formula; symmetry; system; theory; remark; top optical phonon [cm-1]
Al4SiGe3P4; Cm; -2% biaxial strain in the (001) plane; r2SCAN meta-GGA; without LO-TO splitting; 461
Sn2Pb3Se2Te3; R3m; -0.8% [1-100] uniaxial strain; r2SCAN meta-GGA; without LO-TO splitting; 142